[GGA-PBEsol] SnGe4S2Se3 (space group R3m), neutral Ge vacancy (site 1 of 4), 40-atom cell: calculated HOMO-LUMO gap = 0.000 eV
[GGA-PBEsol] Cd₃Hg₃Se₂Te₄ (space group P1, triclinic), bismuth on the tellurium site (Bi_Te) (4-fold site), 1/8 substitution: calculated HOMO-LUMO gap = 0.000 eV
[TASK] GeS2 (space group P42/nmc), Mo substituting for Ge, 1 in 8: calculated HOMO-LUMO gap = 0.234 eV
[BEEF-vdW] orthorhombic LaMnO₃, nickel on the manganese site (Ni_Mn), 1/8 substitution (remark: doubtful: the moment doesn't fit the electron count, so bands are partly filled on this k-mesh): calculated HOMO-LUMO gap = 0.000 eV
[r²SCAN] C40 CrSi₂, copper on the silicon site (Cu_Si), 1/18 substitution: calculated HOMO-LUMO gap = 0.000 eV
[r²SCAN] BaAlGeF (space group P4/nmm): calculated HOMO-LUMO gap = 0.000 eV
[LC-ωPBE] CdCoC₂O₆ (space group R-3, rhombohedral), neutral fluorine at an interstitial site (Fᵢ), 40 atoms per supercell: calculated HOMO-LUMO gap = 8.534 eV, total spin moment m_s of the cell = 9 μ_B, highest spin moment of any atom = 2.716 μ_B
[PBE0] Ag₃Cu₃P₂S₈ (space group P1, triclinic), lead on the silver site (Pb_Ag) (site 3 of 3), 1/6 substitution: calculated HOMO-LUMO gap = 1.502 eV, total spin moment m_s of the cell = 1 μ_B, highest spin moment of any atom = 0.204 μ_B
[r²SCAN+D3(BJ)] ordered Hf₀.₇₅Zr₀.₂₅SSe (space group P2/m, monoclinic), antimony on the selenium site (Sb_Se) (next to 3 Hf), 1/8 substitution: calculated HOMO-LUMO gap = 0.000 eV
[SOGGA] Ga8P5Sb3 (space group R3), neutral Ga vacancy (next to 4 P), 32-atom cell: calculated HOMO-LUMO gap = 0.000 eV
[HSE] ScRhZn4 (space group F-43m), neutral Zn-on-Rh antisite, 24-atom cell: calculated HOMO-LUMO gap = 0.000 eV
[r²SCAN+rVV10] antifluorite Mg₂Si, niobium on the magnesium site (Nb_Mg), 2.5% Nb doping (remark: doubtful: the moment doesn't fit the electron count, so bands are partly filled on this k-mesh): calculated HOMO-LUMO gap = 0.000 eV
[GGA-PBEsol] TiRuO₃ (space group R-3, rhombohedral), neutral carbon at an interstitial site (Cᵢ), 40 atoms per supercell: calculated HOMO-LUMO gap = 0.117 eV
[r²SCANh] CaV₂O₆ (space group C2/m, monoclinic), germanium on the oxygen site (Ge_O) (site 3 of 3), 1/18 substitution: calculated HOMO-LUMO gap = 1.827 eV, total spin moment m_s of the cell = 4 μ_B
[HSE] RuGaF₆ (space group R-3, rhombohedral), neutral gallium on the ruthenium site (Ga_Ru), 32 atoms per supercell: calculated HOMO-LUMO gap = 2.803 eV, total spin moment m_s of the cell = 3 μ_B, highest spin moment of any atom = 0.746 μ_B
[DD-r²SCANH] ordered Mg₀.₂₅Cd₀.₁₂₅Zn₀.₆₂₅O (space group P3m1, trigonal), neutral zinc monovacancy (V_Zn) (site 1 of 5), 64 atoms per supercell: calculated HOMO-LUMO gap = 1.617 eV, total spin moment m_s of the cell = 2 μ_B, highest spin moment of any atom = 0.573 μ_B
[r²SCAN] Zr₂TiPdNi₃As₄ (space group P1, triclinic), neutral arsenic monovacancy (V_As) (9-fold site), 33 atoms per supercell: calculated HOMO-LUMO gap = 0.000 eV
[r²SCAN] Cd₃Zn₄S₃Te₄ (space group R3m, rhombohedral), bismuth on the tellurium site (Bi_Te) (next to 1 Cd and 3 Zn), 1/12 substitution: calculated HOMO-LUMO gap = 0.000 eV
[CAM-B3LYP] ZnMoO₄ (space group P2₁/c, monoclinic), vanadium on the molybdenum site, 1/4 substitution: calculated HOMO-LUMO gap = 5.498 eV, total spin moment m_s of the cell = 1 μ_B, highest spin moment of any atom = 0.786 μ_B
[HSE] K₃Ir₂O₆ (space group R-3, rhombohedral): calculated HOMO-LUMO gap = 0.549 eV
[GGA-PBEsol] Ga₆Al₂N₃As₅ (space group P1, triclinic), neutral gallium monovacancy (V_Ga) (site 4 of 6), 32 atoms per supercell: calculated HOMO-LUMO gap = 0.000 eV
[r²SCAN] ordered HgSe₀.₅Te₀.₅ (space group P-4m2, tetragonal), chlorine on the tellurium site (Cl_Te), 12.5% Cl doping: calculated HOMO-LUMO gap = 0.000 eV
[HSE] ordered InAs₀.₃₇₅Sb₀.₆₂₅ (space group R3m, rhombohedral), neutral antimony monovacancy (V_Sb) (site 4 of 5), 48 atoms per supercell: calculated HOMO-LUMO gap = 0.000 eV
[DD-r²SCANH] M'-type YTaO₄, iridium on the tantalum site (Ir_Ta), 1/4 substitution: calculated HOMO-LUMO gap = 2.462 eV, total spin moment m_s of the cell = 2 μ_B, highest spin moment of any atom = 0.962 μ_B
[MS-B86bl] In6N5As (space group P31m), neutral As-on-In antisite (site 2 of 3), 36-atom cell: calculated HOMO-LUMO gap = 0.000 eV
[DSH] PbCd₃S₄ (space group Pm, monoclinic), neutral cadmium monovacancy (V_Cd) (site 1 of 3), 32 atoms per supercell: calculated HOMO-LUMO gap = 1.193 eV, total spin moment m_s of the cell = 2 μ_B, highest spin moment of any atom = 0.629 μ_B
[DD-RSH-CAM] Ta2RuNiSi2 (space group R3m), neutral Ta vacancy (next to 1 Ni and 3 Ru), 24-atom cell: calculated HOMO-LUMO gap = 0.532 eV, total spin moment m_s of the cell = 1 μ_B, highest spin moment of any atom = 1.041 μ_B
[PBE0] Ba3Al2Sn3 (space group P21/m), neutral Ba vacancy (12-fold site), 32-atom cell: calculated HOMO-LUMO gap = 0.000 eV, total spin moment m_s of the cell = 0.000 μ_B, highest spin moment of any atom = 0.033 μ_B
[AM05] KBa2BiO (space group P4/mmm): calculated HOMO-LUMO gap = 0.188 eV
[GGA-PBEsol] Ge2Si3 (space group Cm), neutral Ge vacancy (site 3 of 4), 30-atom cell (remark: doubtful: it relaxed to a cell whose proportions differ from the given one's by over 8%): calculated HOMO-LUMO gap = 0.000 eV
[DD-r²SCANH] Ga₂S₃ (space group I4₁md, tetragonal), germanium on the gallium site (Ge_Ga), 1/16 substitution: calculated HOMO-LUMO gap = 1.774 eV, total spin moment m_s of the cell = 1 μ_B, highest spin moment of any atom = 0.203 μ_B
[DFT-LDA] RbAuS₂O₈ (space group P-1, triclinic), neutral oxygen monovacancy (V_O) (site 2 of 4), 36 atoms per supercell: calculated HOMO-LUMO gap = 1.707 eV